Computed values

Compound	System	Functional	Remark	d_Sn–O (newly formed bond, final state) [Å]
a-InGaZnO4 surface with an areal OH density of 6.9 × 10¹⁴ cm⁻²	reaction O-H* + Sn(tBu)(NMe2)3 → O-Sn(tBu)(NMe2)2* + HNMe2 (first ligand exchange), periodic cell with a 1.16 nm² cross section	r²SCAN+rVV10	one patch of a glass that a learned potential made	1.95